Computed values

Q: What does LDA give for a 2D form of ScSbSe₂Te (bilayer, parallel stacking, Te over Sb) (remark: doubtful)?
A: The WF is 3.9 eV.

Task: estimate the AM05 result for PtPdGeSi in Pm (remark: doubtful: it includes the strain energy of another functional's geometry).
Answer: enthalpy of formation -0.6 eV atom⁻¹

Task: estimate the PBEsol result for IrPd in P4/mmm (m/n superlattice, m = 1, n = 1).
Answer: calculated density 17.42 g/cm^3, avg. NN distance rNN 2.715 Å, length of lattice vector a 2.715 Å, cell length c 3.860 Å, average distance from Pd to its 12 nearest neighbors 2.720 Å and average distance from Ir to its 12 nearest neighbors 2.720 Å

Task: estimate the PBE+D3(BJ) result for In2GaAlAs4 in Pm (remark: doubtful: it includes the strain energy of another functional's geometry).
Answer: enthalpy of formation -0.2 eV atom⁻¹

Task: estimate the GFN1-xTB (tight binding) result for a 2D form of germanium carbide (GeC) (two stacked monolayers, same orientation, carbon over hollow sites).
Answer: interlayer binding energy of the bilayer 0.169 J m-2

Q: What does PET-OMAD-S (machine-learned potential) give for Hf₂Ti₂CN in P2 (m/n superlattice, m = 2, n = 2)?
A: The bulk modulus K is 155 GPa.

Task: estimate the PET-OMat-S (machine-learned potential) result for AlInMnNi in P4/mmm (m/n superlattice, m = 2, n = 2).
Answer: cell volume per atom 14 Å³ per atom

Q: What does PBEsol give for rock-salt silver chloride?
A: The calculated Eg is 0.7 eV.
Experimentally, it has a band gap of 3.25 eV.